r2SCAN on r2SCAN+rVV10 geometries run on bare Co(0001) surface, surface Co atom (bonded to 9 Co, and to B of the adsorbate; 0.1 Å above the adsorbate-free surface's top heavy atom; one of 2 alike) beside reacted B2H6 (split into B2H5 (on Co) and H (on Co)), coverage 1.19 per nm² (remark: other products may be lower) finished: Bader charge of Co (ground state) = 0.12 e, Bader charge of Co (with the core hole, counting its charge) = -0.01 e, local spin moment of Co (ground state) = 1.89 μB, local spin moment of Co (with the core hole) = 0.54 μB